Calculated properties

With HSE06+D3(BJ), we obtain for the (11-20) surface of Y2ScGaN4 (R3m) (8.2 Å film) a calculated electronic band gap of 1.6 eV. With r2SCAN, we obtain for GaYO3 (R3c) a calculated electronic band gap of 4.6 eV. Calculations on the (001) facet of ZnMn2S3 (Immm) (10.7 Å film) with HSE03 (remark: not the ground state) yield a largest single-site spin moment (m_max) of 4.322 Bohr magnetons. Calculations on neutral N_{C} in Nb2Ta2CN3 (P3m1) (32-atom cell) with PBE yield a mean radial shift ⟨Δr⟩ of the defect's first neighbours (negative if inward) of 0.014 angstrom and a max. displacement of host atoms of 0.017 angstrom. With MACE-MPA-0 (machine-learned potential), we obtain for Ga3Al9O16N2 (P1) (far pair) a pair interaction energy (negative = attractive) of 0.776 eV. With HSE06, we obtain for the (110) facet of zinc tin antimonide (I-42d) (9.0 Å film) a calculated minimum direct band gap of 1.136 eV. Experiment gives bulk ZnSnSb2 (chalcopyrite, I-42d) a band gap of 0.4 eV (298 K). With GFN1-xTB (tight binding), we obtain for As_{Se} (site 2 of 4) in Mo3TaS4Se4 (P3m1) (8.33% As) (remark: doubtful: it relaxed to a cell whose proportions differ from the given one's by over 8%) an electronic DOS in a window of about ±0.4 eV centered on the Fermi energy of 0.380 states/eV per atom. Calculations on neutral Te_{Bi} (site 4 of 5) in Bi5SbSeTe8 (P1) (30-atom cell, from the pure elements) with PBE+D3(BJ) yield an E_f of 1.0 eV. Calculations on the (11-20) facet of tantalum monophosphide (P-6m2) (8.2 Å film) with PBEsol (remark: doubtful) yield an electronic DOS in a window of about ±0.2 eV centered on the Fermi energy of 0.483 states/eV per atom. Calculations on ordered Hf0.75Zr0.25O2 (I-42m) with PBE yield an electron effective mass of 0.88 mₑ. Calculations on the (0001) facet of hcp metallic silver (14.4 Å film) with r2SCAN (remark: doubtful: it includes the strain energy of another functional's geometry) yield a surface energy γ of 0.9 J m⁻². Experiment gives Ag (Fm-3m) a mean surface energy of 1.14 J/m² (crystal-vapour). With PBEsol, we obtain for the (001) facet of scheelite-type zirconium orthogermanate (5.3 Å film) an EA of 3.7 eV. With PBE, we obtain for the (100) facet of chalcostibite copper antimony disulphide (15.0 Å film) an ionization energy of 5.1 eV. Measurements on CuSbS2 (Pnma) find an ionisation energy of 4.98 eV (thermally treated, after in vacuo surface cleaning, residual Na and oxide, XPS). With PBE, we obtain for WIn5AlO12 (P1) a ΔHf of -1.8 eV per atom. With PBEsol, we obtain for PdNi3Si4 (Pm) a cell volume per atom of 13 Å³/atom. With PBE, we obtain for neutral V_{Si} in ordered Ge1.5Si1.5N4 (R3) (28-atom cell) a total spin moment per cell of 4 Bohr magnetons and a largest single-site spin moment (m_max) of 0.769 Bohr magnetons.